monoclinic Ga₂O₃, lithium-aluminum pair (Li_Ga–Al_Ga), charge -1, spin 1/2, on the Ga site with 4 O at a mean 1.84 Å and the Ga site with 6 O at a mean 2.00 Å, about C1 symmetry, nucleus: Li with 4 O at 1.83 to 2.05 Å, part of the defect, 2.05 Å from the atom with the most spin / DD-PBE0 on HSE06 geometries / isotropic hyperfine constant a(⁷Li) -2.48 MHz / axial component b of the ⁷Li hyperfine tensor (A∥ = A_iso + 2b) 2.91 MHz / quadrupole coupling constant χ(⁷Li) -0.18 MHz / site spin magnetisation (Voronoi-cell integration) -0.001 electrons
wurtzite GaN (P63mc), Fe on Ga's site next to Li on Ga's site, charge -2, spin 5/2, about Cs symmetry, nucleus: Li with 4 N at 2.03 to 2.08 Å, part of the defect, 3.13 Å from the atom with the most spin / r²SCAN on HSE06 geometries / isotropic hyperfine constant a(⁷Li) 0.54 MHz / axial component b of the ⁷Li hyperfine tensor (A∥ = A_iso + 2b) 0.94 MHz / quadrupole coupling constant χ(⁷Li) -0.06 MHz / site spin magnetisation (Voronoi-cell integration) 0.011 electrons
wurtzite AlN (P63mc), Li on Al's site next to Sc on Al's site, charge +1, spin 3/2, about Cs symmetry, nucleus: Li with 4 N at 1.99 to 2.11 Å, part of the defect, 2.11 Å from the atom with the most spin / HSE06 / isotropic hyperfine constant a(⁷Li) -0.40 MHz / axial component b of the ⁷Li hyperfine tensor (A∥ = A_iso + 2b) -1.24 MHz / quadrupole coupling constant χ(⁷Li) 0.14 MHz / site spin magnetisation (Voronoi-cell integration) 0.122 electrons / p contribution to the site's PAW-sphere spin magnetisation 0.018 electrons / d-orbital spin population in the atom's PAW sphere 0.001 electrons